Computed values

According to r²SCAN with HSE06 band edges, Fe on Si's site in BaSi4O9 (P-6c2) (site 2c at 1/3 2/3 0) has an ε(1+/0) − E_v of 1.39 eV, an E_c − ε(1+/0) of 4.80 eV, an ε(0/1-) − E_v of 2.30 eV, an E_c − ε(0/1-) of 3.89 eV, an ε(1-/2-) − E_v of 5.71 eV and an E_c − ε(1-/2-) of 0.48 eV. According to r²SCAN with HSE06 band edges, a vacancy on the O sublattice (VO) in orthorhombic CaSc2O4 (#63) (4c site at fractional coordinates (0, 0.45, 0.25), growth optimized for forming this defect) (remark: further charges may be stable) has a defect formation energy at the valence band maximum (q = +2) of -6.42 eV, a defect formation energy at the valence band maximum (q = +1) of -3.44 eV and a defect formation energy at the valence band maximum (q = 0) of 0.90 eV. At the DD-RSH-CAM level, interstitial O (O_i) in monoclinic Bi2(SeO3)3 (#14) (remark: further charges may be stable) shows an ε(0/2-) − E_v of 3.78 eV and an E_c − ε(0/2-) of 2.08 eV. At the r2SCAN level, the (02-21) surface of rhombohedral CuHPO4 (#148) (outermost layer O (out of CuO), subsurface H, 3 O, P, Cu (out of CuO), O, O, HPO, CuO, Cu, HPO, O, 2 O, 2 O, O, HPO, Cu, CuO, HPO, O, O and CuO, from the bulk band edges) shows an ionization potential of 7.48 eV. At the r2SCAN level, the (112) surface of orthorhombic Rb2Co3S4 (#72) (outermost layer a half layer of Co, subsurface RbS, from the bulk band edges) shows an ionization potential of 4.12 eV. At the HSE06 level, the (0001) surface of trigonal MgZn2N2 (#164) (outermost layer Zn, subsurface N, from the bulk band edges) shows an ionization potential of 3.95 eV. According to r2SCAN, a dilute Fe solute in tetragonal TiAl3 (#139) (remark: it replaces Ti; with a chemical potential of -1.75 eV for the replaced atom) has a solution energy E_sol (elemental solute reference) of -0.15 eV. According to r2SCAN, a vacancy–Al defect pair (VIn–AlZn) in monoclinic InGaZnO4 (#10) (ordered alloy) (remark: Al_Zn–v_In can rearrange into a lower defect) has an association energy for Al_Zn^{1+} + V_In^{2-} → (Al_Zn–V_In)^{1-} (energy released on pairing) of 0.70 eV and an association energy for Al_Zn^{1+} + V_In^{3-} → (Al_Zn–V_In)^{2-} (energy released on pairing) of 0.95 eV.